Compound	Space group	Functional	Result
Ag2 Ba1 Pa2 S7	I4/mmm	r2SCAN+rVV10	electron effective mass m* 6.50 m_0
K1 Ni1 O4 Pa1	Imma	r2SCAN+U	V_zz(K) -3.91 ×10²¹ V/m²; EFG asymmetry parameter η at the K site 0.98; K quadrupolar coupling magnitude 5.70 MHz; frequency of the uppermost K NQR line 3.27 MHz; V_zz(Ni) -5.75 ×10²¹ V/m²; EFG asymmetry parameter η at the Ni site 0.18
MnCoB2	P21/m	r2SCAN	bulk elastic modulus 261 GPa
F3 K1 O2 W1	Imma	r2SCAN	∂E_g/∂p 4.5 meV/GPa; calculated V(dE_g/dV) -0.12 eV; calculated logarithmic volume derivative of the minimum direct bandgap -0.09 eV; bulk modulus of elasticity 25.7 GPa